Computed values

| crystal | space group | system | method | bulk modulus [GPa] |
|---|---|---|---|---|
| Ti2GaAl4Si | Cmmm | - | PBEsol | 119 |
| ordered CoGe0.5Si1.5 | No. 166 | - | r2SCAN | 176 |
| cesium tantalum sulfide (CsTaS3) | No. 4 | - | r²SCAN+rVV10 | 19 |
| LiGdSi2N4 | Pc | - | r2SCAN | 141 |
| Ac16Ga8AsN23 | No. 3 | - | r²SCAN+rVV10 | 116 |
| indium tin bismuth telluride (In4SnBi2Te) | No. 111 | - | r²SCAN+rVV10 | 38 |
| La3CuSnSe7 | P63 | - | r²SCAN+rVV10 | 55 |
| cobalt gallium germanide (Co2GaGe2) | No. 164 | - | r2SCAN | 156 |
| Hg2Cd3O4(OH)Cl | No. 12 | - | r²SCAN+rVV10 | 38 |
| CuZn2Al | Pmm2 | - | r2SCAN | 112 |
| YTiNi2 | Amm2 | no spin | r2SCAN | 90 |
| AcNiIrInGa | No. 129 | - | r2SCAN | 106 |